DFT results

Crystal & Theory & Calculated band gap Eg of Cu2WS4 [eV] & Calculated band gap Eg of InOCl [eV] \\
\hline
monolayer InOCl stacked on monolayer Cu2WS4 & HSE06 with r2SCAN's spin-orbit shift & 2.48 & 4.25 \\